PBEsol+U run on Pb₂NiF₆ in P3̄m1, keeping the Ba₂NiF₆ lattice finished: magnetic moment per atom = 0.2 μB per atom
DFT (PBEsol) run on Fe₂CoNi in P4/mmm, ε_biax = -4.5% in the (110) plane finished: magnetic moment per atom = 1.9 μB per atom
DFT (PBEsol) run on Ce₂S₂Te in I4/mmm finished: magnetic moment per atom = 0.4 μB per atom
DFT (r2SCAN) run on MnB₂ (manganese diboride) in P6/mmm finished: magnetic moment per atom = 0.0 μB per atom; vs lab value: saturation moment per atom = 0.0833 μB (AlB2 type, bulk magnetic measurements)